[LDA] V2Mo in P-3m1: volume per atom = 13.4 A^3/atom
[r2SCAN+rVV10] Mg3Sc3Cu2 in P-62m: mean density of states in a window of roughly ±0.2 eV centred on E_F = 0.884 states/eV per atom
[r2SCAN+SOC] Ca2AgSi in Fm-3m: E_f = -0.39 eV atom⁻¹
[LDA] Fe2AgAl3 in P4/mmm: mean density of states in a window of roughly ±0.4 eV centred on E_F = 0.842 states/eV per atom, spin polarization ratio near the Fermi energy = -23.16 %, largest on-site spin moment = 0.321 μ_B